Compound	Symmetry	Method	E_form(RPA) normalised by the number of F atoms [eV]
rhombohedral ZnSnF6 (zinc hexafluorostannate)	R-3	derived from the RPA on formation and cohesion (on r²SCAN's orbitals)	-3.50